β-phase Ga$_2$O$_3$ (C2/m) at a doping level of 3.2×10²¹ cm⁻³ (Sb substituting for 8.33% of the Ga atoms) (neutral dopants periodically arranged on C$_s$ sites with 6-fold oxygen coordination, undoped lattice constants from r2SCAN, SOC omitted) was studied in HSE06 on r2SCAN geometries (remark: not checked against measurements), where its computed undoped host band gap equals 4.151 eV and its computed energy gap between the highest occupied and lowest unoccupied bands of the doped cell on the k-point mesh equals 2.315 eV.

Sb-doped Si$_3$Ge (P-4m2, 1.5×10²¹ cm⁻³, 12.5% of Ge sites substituted) (neutral dopants arranged periodically in an ordered alloy, fixed undoped r2SCAN cell, without spin-orbit interaction) was studied in TASK on r2SCAN geometries (remark: not checked against measurements), where its computed undoped host band gap equals 0.756 eV.

N-doped Ge (Fd-3m, 3.12 at.% substitutional N, 1.4×10²¹ cm⁻³) (non-SOC calculation, ordered array of neutral impurities, host at its undoped r2SCAN lattice constants, conduction band edge defined at L) was studied in DFT-r2SCAN (remark: not checked against measurements; the band edge that is followed isn't the host's outermost in this method), where its computed undoped host band gap equals 0.448 eV.

F-43m InP with [Mg_In] = 1.2×10²¹ cm⁻³ (6.25% of In sites) (non-SOC calculation, ordered array of charge-neutral dopants, undoped r2SCAN+rVV10 cell parameters) was studied in TASK on r2SCAN geometries (remark: not checked against measurements), where its computed undoped host band gap equals 1.814 eV.

ZnO (P63mc) with I on 2.78% of the O sites (1.2×10²¹ cm⁻³) (periodic array of neutral dopants, at the undoped r2SCAN lattice, no spin-orbit coupling) was studied in TASK on r2SCAN geometries (remark: not checked against measurements), where its computed undoped host band gap equals 2.069 eV.

Si (Fd-3m) with As on 0.463% of the Si sites (2.3×10²⁰ cm⁻³) (periodic array of neutral dopants, at the undoped r2SCAN lattice, no spin-orbit coupling) was studied in LAK on r2SCAN geometries (remark: not checked against measurements), where its computed undoped host band gap equals 1.137 eV.

InAs (F-43m) with Si on 3.12% of the In sites (5.6×10²⁰ cm⁻³) (periodic array of neutral dopants, at the undoped r2SCAN+rVV10 lattice, no spin-orbit coupling) was studied in TASK on r2SCAN geometries (remark: not checked against measurements), where its computed undoped host band gap equals 0.654 eV.

Within DFT-r2SCAN, β-phase Ga$_2$O$_3$ (C2/m) at a doping level of 1.6×10²¹ cm⁻³ (Al substituting for 4.17% of the Ga atoms) (neutral dopants periodically arranged on C$_s$ sites with 6-fold oxygen coordination, undoped lattice constants from r2SCAN, SOC omitted) (remark: not checked against measurements) is found to have a computed undoped host band gap of 2.964 eV.

β-phase Ga$_2$O$_3$ (C2/m) at a doping level of 3.2×10²¹ cm⁻³ (Lu substituting for 8.33% of the Ga atoms) (neutral dopants periodically arranged on sites with 6-fold oxygen coordination, undoped lattice constants from r2SCAN, SOC omitted) was studied in DFT-r2SCAN (remark: not checked against measurements), where its computed undoped host band gap equals 2.965 eV and its computed energy gap between the highest occupied and lowest unoccupied bands of the doped cell on the k-point mesh equals 3.268 eV.

As-doped 2H-WS$_2$ (P63/mmc) with 2.08% of S sites substituted (7.7×10²⁰ cm⁻³) (periodically doped bulk layered solid, neutral dopants, cell held at the pristine r2SCAN+rVV10 size and shape, no spin-orbit interaction) was studied in LAK on r2SCAN+rVV10 geometries (remark: not checked against measurements), where its computed undoped host band gap equals 1.193 eV.

ZnO (P63mc) with Hf on 2.08% of the Zn sites (8.8×10²⁰ cm⁻³) (periodic array of neutral dopants, at the undoped r2SCAN lattice, no spin-orbit coupling) was studied in DFT-r2SCAN (remark: not checked against measurements), where its computed undoped host band gap equals 1.232 eV.

beryllium-doped InAs (F-43m) with a dopant concentration of 6.6×10²⁰ atoms/cm³ (3.7% of the indium replaced) (non-SOC calculation, ordered array of charge-neutral dopants, undoped r2SCAN+rVV10 cell parameters) was studied in TASK on r2SCAN geometries (remark: not checked against measurements), where its computed undoped host band gap equals 0.654 eV.